Computed values

r2SCAN+rVV10 run on CePaSe4 (space group P4/mmm) finished: atomic volume = 26.9 Å³ per atom
DFT (r2SCAN) run on Sc2CoAuC (space group P4/mmm) finished: interband ε_2 at 3 eV = 10, interband ε_2 at 5 eV = 7.6
hybrid DFT (HSE06) run on C26H38N6Ni (space group C2/m) finished: calculated energy band gap = 5.16 eV
DFT (r2SCAN) run on SrPd4Au2 (space group I4/mmm) finished: interband ε_2 at 0.5 eV = 42, interband ε_2 at 0.75 eV = 42, interband ε_2 at 1 eV = 33, interband ε_2 at 1.25 eV = 27, interband ε_2 at 1.5 eV = 20, interband ε_2 at 2 eV = 16
hybrid DFT (HSE06) run on CsNiPaSe3 (space group P21/m) finished: calculated energy band gap = 1.16 eV
DFT (r2SCAN) run on half-Heusler TaIrSn finished: electron DOS effective mass = 0.70 mₑ, N_C (300 K) = 1.5e+19 cm^-3, energy separation to the next conduction band = 0.74 eV, hole effective mass = 0.77 mₑ, DOS effective mass m*_DOS (holes) = 3.3 mₑ, effective density of states in the valence band at 300 K = 1.5e+20 cm^-3
DFT (r2SCAN) run on CeInOSe2 (space group P4/nmm) finished: formation energy from the elements = -2.03 eV per atom
DFT (r2SCAN) run on Na3OsN3 (space group Cmcm) finished: shortest Os–N distance = 1.75 Å, shortest Na–N distance = 2.44 Å
r2SCAN+rVV10 run on orthorhombic GeS (space group Pnma) finished: elastic constant C11 = 48.9 GPa, elastic constant C12 = 15.8 GPa, elastic constant C13 = 7.4 GPa, elastic constant C22 = 102 GPa, elastic constant C23 = 38.9 GPa, elastic constant C33 = 42.7 GPa
hybrid DFT (HSE06) run on FrPuSbO6 (space group C2/m) finished: calculated E_g (direct) = 1.98 eV
DFT (r2SCAN) run on LaCo2B2 (space group I4/mmm) finished: La 5d projected DOS at the Fermi level (states/eV per La atom) = 0.54, La 4f projected DOS at the Fermi level (states/eV per La atom) = 0.10, Co 3d projected DOS at the Fermi level (states/eV per Co atom) = 0.45, B 2p projected DOS at the Fermi level (states/eV per B atom) = 0.17
r2SCAN+rVV10 run on La4HfAs5 (space group I4) finished: spectral width of the indefinite-permittivity range = 0.00 eV, interband ε_2 averaged over 800–2500 nm = 3.0
hybrid DFT (HSE06) run on Na2BaSr2Sn2 (space group R-3m) finished: calculated E_g (direct) = 0.94 eV, calculated electronic band gap E_g with SOC included = 0.50 eV, calculated lowest direct energy gap with spin–orbit effects = 0.88 eV
DFT (r2SCAN) run on Ba2CaTc2N6 (space group C2/m) finished: effective hole mass parallel to b = 1.0 mₑ, hole effective mass m_h* at 7° from [100] = 8.0 mₑ, hole effective mass m_h* at 7° from the (001) normal = 25 mₑ
DFT (r2SCAN) run on MgTaNbO6 (space group P21212) finished: calculated E_g (direct) = 4.21 eV, calculated electronic band gap E_g with SOC included = 4.20 eV
DFT (r2SCAN) run on Y2Ga7 (space group P-3m1) finished: average volume of yttrium atoms by Bader partitioning = 16.6 Å3, average volume of gallium atoms by Bader partitioning = 19.5 Å3